Simulation summary

elemental ruthenium (P63/mmc), complex of an interstitial C atom and a substitutional S_Ru defect, 96-site supercell, 3.68 Å apart, sharing no host neighbours, C beside 6 Ru by RPBE on rescaled r²SCAN geometries (remark: not checked against measurements; the interaction reaches far, so further shells and periodic images may matter) -> binding energy (positive if they attract) 0.216 eV
molybdenum (Im-3m), interstitial O paired with Cl substituting for Mo, 108-site supercell, 4.08 Å apart, sharing 1 host neighbour, O beside 5 Mo by r2SCAN (remark: not checked against measurements; the interaction reaches far, so further shells and periodic images may matter) -> binding energy (positive if they attract) 0.280 eV
one In atom on free-standing pristine monolayer h-BN, at 6% biaxial tension by rev-vdW-DF2 on r²SCAN+rVV10 geometries (remark: the same calculation in r2SCAN+rVV10 missed its lab check) -> binding energy (at its deepest site, against the free atom, positive if bound) 0.36 eV, energy relative to the free atom (at the transition state for passing through) 6.40 eV
Ta adatom on freestanding 1H-MoS2 (monolayer, ε = 2% biaxial tension) with one S vacancy on each side, nearest to each other by HSE06+rVV10 on r²SCAN+rVV10 geometries (remark: the same calculation in r2SCAN+rVV10 missed its lab check) -> binding energy (at its deepest site, against the free atom, positive if bound) 7.34 eV, energy relative to the free atom (at the transition state for passing through) -4.99 eV, energy relative to an adatom on the pristine sheet (at its deepest site) -3.91 eV, energy relative to an adatom on the pristine sheet (at the transition state for passing through) -1.56 eV
copper (Fm-3m), substitutional Mn-S pair (both on Cu sites), 108-site supercell, 3.60 Å apart, on lattice sites 3.57 Å apart, sharing 4 host neighbours by PBEsol on rescaled r²SCAN geometries (remark: the same calculation in r2SCAN missed its lab check on indium's pairs in Cu and Ag) -> binding energy (positive if they attract) -0.041 eV
Sr adatom on a free-standing 1T-PtS2 monolayer containing a single top-layer S vacancy by r²SCAN+rVV10 (remark: this method missed its lab check) -> binding energy (at its deepest site, against the free atom, positive if bound) 4.64 eV, energy relative to the free atom (at the transition state for passing through) -1.55 eV, energy relative to bulk Sr (at its deepest site) -2.66 eV, energy relative to bulk Sr (at the transition state for passing through) 0.43 eV, energy relative to an adatom on the pristine sheet (at its deepest site) -1.60 eV, energy relative to an adatom on the pristine sheet (at the transition state for passing through) 1.49 eV
lone magnesium atom on a free-standing one-layer 1T-HfSe2 membrane with two Se vacancies, one in each face and as near each other as possible by r²SCAN+rVV10 (remark: this method missed its lab check; the empty opening is metastable) -> binding energy (at its deepest site, against the free atom, positive if bound) 1.58 eV, energy relative to the free atom (at the transition state for passing through) -0.36 eV, energy relative to bulk Mg (at its deepest site) 0.24 eV, energy relative to bulk Mg (at the transition state for passing through) 1.46 eV, energy relative to an adatom on the pristine sheet (at its deepest site) -0.27 eV, energy relative to an adatom on the pristine sheet (at the transition state for passing through) 0.95 eV
one Si atom on free-standing graphene with a single C vacancy whose 3 rim atoms are replaced by N by r²SCAN+rVV10 (remark: barely checked against measurements) -> binding energy (at its deepest site, against the free atom, positive if bound) 6.75 eV, energy relative to an adatom on the pristine sheet (at its deepest site) -6.18 eV
aluminium (Fm-3m), Si-F complex (substitutional Si and off-center substitutional F on two Al sites), 108-site supercell, 3.27 Å apart, on lattice sites 3.99 Å apart, sharing 2 host neighbours, F beside 3 Al by PBEsol on rescaled r²SCAN geometries (remark: the same calculation in r2SCAN missed its lab check on indium's pairs in Cu and Ag; may include binding to the vacancy beside F) -> binding energy (positive if they attract) 0.001 eV
single Pb atom on freestanding pristine monolayer PtS2 in the 1T phase by RPBE on r²SCAN+rVV10 geometries (remark: the same calculation in r2SCAN+rVV10 missed its lab check; may not be converged) -> binding energy (at its deepest site, against the free atom, positive if bound) 1.05 eV, energy relative to the free atom (at the transition state for passing through) 2.48 eV
one Pt atom adsorbed on a freestanding 1H-MoS2 monolayer bearing one upper-surface V_S, at 4% biaxial tension by HSE06+rVV10 on r²SCAN+rVV10 geometries (remark: the same calculation in r2SCAN+rVV10 missed its lab check) -> binding energy (at its deepest site, against the free atom, positive if bound) 6.09 eV, energy relative to the free atom (at the transition state for passing through) -2.49 eV, energy relative to an adatom on the pristine sheet (at its deepest site) -2.93 eV, energy relative to an adatom on the pristine sheet (at the transition state for passing through) 0.66 eV
one Se atom on a free-standing trigonal-prismatic (1H) MoS2 monolayer with one missing S in each face at the closest possible spacing by r²SCAN+rVV10 (remark: barely checked against measurements) -> binding energy (at its deepest site, against the free atom, positive if bound) 5.13 eV, energy relative to an adatom on the pristine sheet (at its deepest site) -3.62 eV
Rh (Fm-3m), Al-N pair (Al on Rh's site and interstitial N), 108-site supercell, 2.08 Å apart, sharing 4 host neighbours, N beside 5 Rh by PBEsol on rescaled r²SCAN geometries (remark: not checked against measurements) -> binding energy (positive if they attract) -0.106 eV
single Y atom on free-standing graphene with a six-atom vacancy (one ring removed) whose 6 edge atoms are each terminated by one F by RPBE on r²SCAN+rVV10 geometries (remark: the same calculation in r2SCAN+rVV10 missed its lab check; a lower state that displaces an atom of the sheet isn't counted) -> binding energy (at its deepest site, against the free atom, positive if bound) 1.51 eV, energy relative to an adatom on the pristine sheet (at its deepest site) -0.56 eV
one F atom on freestanding h-BN monolayer with a 4-atom nanopore (one B and its 3 nearest neighbours missing) by HSE06-D3(BJ) on r²SCAN+rVV10 geometries (remark: barely checked against measurements) -> binding energy (at its deepest site, against the free atom, positive if bound) 4.05 eV, energy relative to ½ F2 (at its deepest site) -3.29 eV, energy relative to an adatom on the pristine sheet (at its deepest site) -2.96 eV
one Sc atom on free-standing monolayer 1H-MoSe2 with O in place of one Se of the upper face by HSE06+rVV10 on r²SCAN+rVV10 geometries (remark: the same calculation in r2SCAN+rVV10 missed its lab check) -> binding energy (at its deepest site, against the free atom, positive if bound) 3.73 eV, energy relative to the free atom (at the transition state for passing through) -0.90 eV, energy relative to an adatom on the pristine sheet (at its deepest site) -2.12 eV, energy relative to an adatom on the pristine sheet (at the transition state for passing through) 0.71 eV
one Se atom on substrate-free graphene with a hexagonal six-vacancy cluster and O_C substitutions at its 6 rim sites by r²SCAN+rVV10 (remark: barely checked against measurements) -> binding energy (at its deepest site, against the free atom, positive if bound) 1.20 eV
1H-MoTe2 monolayer, free-standing, with one top-side Te point vacancy and one Sc atom by RPBE on r²SCAN+rVV10 geometries (remark: the same calculation in r2SCAN+rVV10 missed its lab check) -> binding energy (at its deepest site, against the free atom, positive if bound) 4.53 eV, energy relative to the free atom (at the transition state for passing through) -1.23 eV, energy relative to an adatom on the pristine sheet (at its deepest site) -3.34 eV, energy relative to an adatom on the pristine sheet (at the transition state for passing through) -0.05 eV
nickel monosilicide (Pnma), Al_Si–N_Ni pair with N off-center, MnP type structure, 96-site supercell, 4.27 Å apart, on lattice sites 4.09 Å apart, sharing no host neighbours, N beside 3 Si and 1 Ni by PBEsol on rescaled r²SCAN geometries (remark: not checked against measurements; may include binding to the vacancy beside N; the interaction reaches far, so further shells and periodic images may matter) -> binding energy (positive if they attract) 0.083 eV
one Y atom on free-standing monolayer 1H-MoTe2 with one Te vacancy in the upper face by rev-vdW-DF2 on r²SCAN+rVV10 geometries (remark: the same calculation in r2SCAN+rVV10 missed its lab check) -> binding energy (at its deepest site, against the free atom, positive if bound) 5.61 eV, energy relative to an adatom on the pristine sheet (at its deepest site) -3.73 eV
one Ta atom on free-standing pristine monolayer h-BN, at 6% biaxial tension by rev-vdW-DF2 on r²SCAN+rVV10 geometries (remark: the same calculation in r2SCAN+rVV10 missed its lab check) -> binding energy (at its deepest site, against the free atom, positive if bound) 1.21 eV, energy relative to the free atom (at the transition state for passing through) 0.69 eV
lone lead atom on a free-standing one-layer 1T-TiS2 membrane with two S vacancies, one in each face and as near each other as possible by r²SCAN+rVV10 (remark: this method missed its lab check; the empty opening is metastable) -> binding energy (at its deepest site, against the free atom, positive if bound) 2.97 eV, energy relative to the free atom (at the transition state for passing through) -1.38 eV, energy relative to bulk Pb (at its deepest site) 0.13 eV, energy relative to bulk Pb (at the transition state for passing through) 1.72 eV, energy relative to an adatom on the pristine sheet (at its deepest site) 0.32 eV, energy relative to an adatom on the pristine sheet (at the transition state for passing through) 1.91 eV
one Br atom on free-standing graphene with a divacancy whose 4 rim atoms are replaced by N and O in turn by HSE06-D3(BJ) on r²SCAN+rVV10 geometries (remark: barely checked against measurements) -> binding energy (at its deepest site, against the free atom, positive if bound) 0.94 eV, energy relative to ½ Br2 (at its deepest site) 0.21 eV, energy relative to an adatom on the pristine sheet (at its deepest site) -0.35 eV
single Hf atom on suspended h-BN monolayer with a tetravacancy centred on one N whose 6 edge atoms are substituted by O by RPBE on r²SCAN+rVV10 geometries (remark: the same calculation in r2SCAN+rVV10 missed its lab check) -> binding energy (at its deepest site, against the free atom, positive if bound) 0.54 eV, energy relative to the free atom (at the transition state for passing through) 0.08 eV, energy relative to an adatom on the pristine sheet (at its deepest site) -0.42 eV, energy relative to an adatom on the pristine sheet (at the transition state for passing through) 0.20 eV